cubic RbBr (100)/monoclinic ZnWO$_4$ (110) heterojunction, fit 2 by r2SCAN+rVV10 with HSE06 band edges -> E$_v$(RbBr) - E$_v$(ZnWO$_4$) 0.519 eV, E$_c$(RbBr) - E$_c$(ZnWO$_4$) 1.53 eV
I41/a HfGeO4(001) on Pna21 BeSiN2(010) by r2SCAN+rVV10 with HSE06 band edges -> E$_v$(HfGeO$_4$) - E$_v$(BeSiN$_2$) -0.612 eV, E$_c$(HfGeO$_4$) - E$_c$(BeSiN$_2$) -0.872 eV
orthorhombic PbBr$_2$ (100)/tetragonal SnO$_2$ (100) heterojunction by r2SCAN+rVV10 with HSE06 band edges -> E$_v$(PbBr$_2$) - E$_v$(SnO$_2$) 1.36 eV, E$_c$(PbBr$_2$) - E$_c$(SnO$_2$) 2.02 eV
palmierite-type Sr$_3$V$_2$O$_8$ (0001)/tetragonal SnO$_2$ (101) heterojunction by r2SCAN+rVV10 with HSE06 band edges -> E$_v$(Sr$_3$V$_2$O$_8$) - E$_v$(SnO$_2$) -1.03 eV, E$_c$(Sr$_3$V$_2$O$_8$) - E$_c$(SnO$_2$) 1.35 eV
cubic CaTe (100)/monoclinic InTaO$_4$ (010) heterojunction by r2SCAN+rVV10 with HSE06 band edges -> E$_v$(CaTe) - E$_v$(InTaO$_4$) 3.43 eV, E$_c$(CaTe) - E$_c$(InTaO$_4$) 0.0923 eV
rhombohedral Ba$_2$BiSbO$_6$ (11$\bar{2}$0)/cubic BaZrO$_3$ (110) heterojunction by r2SCAN+rVV10 with HSE06 band edges -> E$_v$(Ba$_2$BiSbO$_6$) - E$_v$(BaZrO$_3$) 1.47 eV, E$_c$(Ba$_2$BiSbO$_6$) - E$_c$(BaZrO$_3$) -0.511 eV
trigonal Li$_2$CeP$_2$ (0001)/cubic Ge (111) heterojunction by r2SCAN+rVV10 with HSE06 band edges -> E$_v$(Li$_2$CeP$_2$) - E$_v$(Ge) -0.249 eV, E$_c$(Li$_2$CeP$_2$) - E$_c$(Ge) 0.516 eV
hexagonal MoS$_2$ (0001)/cubic GaP (110) heterojunction by r2SCAN+rVV10 with HSE06 band edges -> E$_v$(MoS$_2$) - E$_v$(GaP) 0.192 eV, E$_c$(MoS$_2$) - E$_c$(GaP) -0.574 eV
cubic Cu$_3$VS$_4$ (100)/α-CdP$_2$ (100) heterojunction by r2SCAN+rVV10 with HSE06 band edges -> E$_v$(Cu$_3$VS$_4$) - E$_v$(CdP$_2$) -0.449 eV, E$_c$(Cu$_3$VS$_4$) - E$_c$(CdP$_2$) -0.564 eV
rhombohedral GeTe (11$\bar{2}$0)/trigonal Se (10$\bar{1}$0) heterojunction by r2SCAN+rVV10 with HSE06 band edges -> E$_v$(GeTe) - E$_v$(Se) 0.614 eV, E$_c$(GeTe) - E$_c$(Se) -0.255 eV
F-43m GaN(110) on R-3m Sb2Te3(0001) by r2SCAN+rVV10 with HSE06 band edges -> E$_v$(GaN) - E$_v$(Sb$_2$Te$_3$) -1.38 eV, E$_c$(GaN) - E$_c$(Sb$_2$Te$_3$) 1.41 eV
P4/nmm PbBrF(001) on Fd-3m Ge(100) by r2SCAN+rVV10 with HSE06 band edges -> E$_v$(PbBrF) - E$_v$(Ge) -2.48 eV, E$_c$(PbBrF) - E$_c$(Ge) 0.115 eV
cubic BAs (110)/cubic ScNiSb (110) heterojunction by r2SCAN+rVV10 with HSE06 band edges -> E$_v$(BAs) - E$_v$(ScNiSb) -0.601 eV, E$_c$(BAs) - E$_c$(ScNiSb) 0.793 eV
P-31m PbSb2O6(11-20) on P42/mnm TiO2(101) by r2SCAN+rVV10 with HSE06 band edges -> E$_v$(PbSb$_2$O$_6$) - E$_v$(TiO$_2$) -0.154 eV, E$_c$(PbSb$_2$O$_6$) - E$_c$(TiO$_2$) -0.314 eV
orthorhombic YF$_3$ (010)/cubic SiC$_2$N$_4$ (100) heterojunction by r2SCAN+rVV10 with HSE06 band edges -> E$_v$(YF$_3$) - E$_v$(SiC$_2$N$_4$) -3.90 eV, E$_c$(YF$_3$) - E$_c$(SiC$_2$N$_4$) 0.848 eV
trigonal BaMg$_2$As$_2$ (0001)/fluorite CaF$_2$ (111) heterojunction by r2SCAN+rVV10 with HSE06 band edges -> E$_v$(BaMg$_2$As$_2$) - E$_v$(CaF$_2$) 6.31 eV, E$_c$(BaMg$_2$As$_2$) - E$_c$(CaF$_2$) -1.61 eV
monoclinic XeF$_4$ (10$\bar{2}$)/cubic Li$_2$S (110) heterojunction by r2SCAN+rVV10 with HSE06 band edges -> E$_v$(XeF$_4$) - E$_v$(Li$_2$S) -1.76 eV, E$_c$(XeF$_4$) - E$_c$(Li$_2$S) -1.44 eV
R-3 CaSnO3(01-12) on F-43m InAs(110) by r2SCAN+rVV10 with HSE06 band edges -> E$_v$(CaSnO$_3$) - E$_v$(InAs) -2.80 eV, E$_c$(CaSnO$_3$) - E$_c$(InAs) 1.71 eV
LiF(100) [Fm-3m] deposited on LiCoO2(0001) [R-3m], lattice match 2 by r2SCAN+rVV10 with HSE06 band edges -> E$_v$(LiF) - E$_v$(LiCoO$_2$) -3.65 eV, E$_c$(LiF) - E$_c$(LiCoO$_2$) 3.94 eV [experiment: the interface of LiF with LiCoO2: valence band offset 4.5 eV (LiCoO2's edge is the higher, film)]
monoclinic MgMoO$_4$ (010)/cubic Ge (111) heterojunction by r2SCAN+rVV10 with HSE06 band edges -> E$_v$(MgMoO$_4$) - E$_v$(Ge) -4.26 eV, E$_c$(MgMoO$_4$) - E$_c$(Ge) 0.187 eV
zinc-blende AlSb (110)/CaFe2O4-type SrY$_2$O$_4$ (001) heterojunction by r2SCAN+rVV10 with HSE06 band edges -> E$_v$(AlSb) - E$_v$(SrY$_2$O$_4$) 3.03 eV, E$_c$(AlSb) - E$_c$(SrY$_2$O$_4$) -0.722 eV
orthorhombic CaMnO$_3$ (010)/cubic LiCl (100) heterojunction by r2SCAN+rVV10 with HSE06 band edges -> E$_v$(CaMnO$_3$) - E$_v$(LiCl) -0.291 eV, E$_c$(CaMnO$_3$) - E$_c$(LiCl) -6.27 eV
cubic RbI (110)/orthorhombic YAlO$_3$ (100) heterojunction by r2SCAN+rVV10 with HSE06 band edges -> E$_v$(RbI) - E$_v$(YAlO$_3$) 1.33 eV, E$_c$(RbI) - E$_c$(YAlO$_3$) -1.42 eV
P43212 Cu2S(100) on Fm-3m CeO2(110) by r2SCAN+rVV10 with HSE06 band edges -> E$_v$(Cu$_2$S) - E$_v$(CeO$_2$) 2.10 eV, E$_c$(Cu$_2$S) - E$_c$(CeO$_2$) -0.0587 eV